DFT results

Cu2O4Zn3 in I-42m, #121 by DFT-r2SCAN => energy of formation -1.11 eV per atom
Ag4CaMgO4 in P-3m1, #164 by DFT-r2SCAN => energy of formation -1.23 eV per atom
LiAg2VO4 in P2/c by DFT-r2SCAN => energy of formation -1.66 eV per atom
Cd3Mg2S5 in Imm2, #44 by DFT-r2SCAN => energy of formation -1.14 eV per atom
Mn7Pd9 in I4/mmm by DFT-r2SCAN => energy of formation -0.52 eV per atom
Cu3Nb2V5 in P3m1, #156 by DFT-r2SCAN => energy of formation 0.01 eV per atom
CoHf2O5 in Cmcm by r2SCAN+U => energy of formation -3.18 eV per atom
F4Fe in P2_1/c, #14 by DFT-r2SCAN => energy of formation -2.19 eV per atom
PSr4Ta in P-3m1, #164 by DFT-r2SCAN => energy of formation -0.47 eV per atom
alpha-PbO2-type GeO2 by r2SCAN+U => energy of formation -1.88 eV per atom [experimental value: GeO2 (phase not stated): formation enthalpy = -138.7 kcal/mol (crystalline)]
NaLiLu2(NO3)8 in P1 by DFT-HSE06 => energy of formation -0.93 eV per atom
1T-SiTe2 by r2SCAN+D4 => energy of formation 0.04 eV per atom
Ba2H3LaO6Ti3 in P4/mmm, #123 by DFT-r2SCAN => energy of formation -2.47 eV per atom
Al3Se6Y in P2/m, #10 by r2SCAN+rVV10 => energy of formation -1.11 eV per atom
Br2Fe in Pnnm, #58 by r2SCAN+U+rVV10 => energy of formation -0.79 eV per atom [experimental value: Br2Fe (trigonal, P-3m1): formation enthalpy = -250 kJ/mol, or -0.864 eV/atom]
K8O9Pb2 in P1, #1 by DFT-r2SCAN => energy of formation -1.31 eV per atom
TiIr2O5 in Cc by HSEsol => energy of formation -1.59 eV per atom
I7ScTe in P-1, #2 by r2SCAN+rVV10 => energy of formation -0.69 eV per atom
Mn2NSi in P6_3/mmc, #194 by DFT-r2SCAN => energy of formation -0.35 eV per atom
CoCuF3 in C2/m, #12 by r2SCAN+U => energy of formation -1.78 eV per atom
LaMgN3Ni in P2_1/m, #11 by DFT-r2SCAN => energy of formation -0.62 eV per atom
LaRh in Cmcm by DFT-r2SCAN => energy of formation -0.77 eV per atom [experimental value: formation enthalpy = -113 kJ/mol (298 K, high temperature calorimetry)]
Mg9FeO10(OH)2 in P3m1 by r2SCAN+rVV10 => energy of formation -2.56 eV per atom
AlO6OsPb2 in Fm-3m, #225 by DFT-r2SCAN => energy of formation -1.68 eV per atom